Calculated properties

Formula	Method	C-H bond length in the transition state (breaking bond) [angstrom]	Modulus of the imaginary harmonic frequency of the transition structure on a rigid slab [cm⁻¹]	net Bader charge on the adsorbate in the activated complex [e]	Change in forward activation energy on including zero-point energy [eV]
surface reaction cyclo[C(CH(CH3)2)CHCHC(CH3)(O)CHCH](a) → cyclo[C(CH(CH3)2)CHCC(CH3)(O)CHCH](a) + H(a) on the Ru(10-15) facet	rev-vdW-DF2	1.55	872	-1.10	-0.17